| Formula | Symmetry | System | Functional | Cell volume per atom [Å³/atom] |
|---|---|---|---|---|
| Ta3Nb4N7 | C2/m, #12 | at 1.5 gigapascals | DFT (PBEsol) | 10.5 |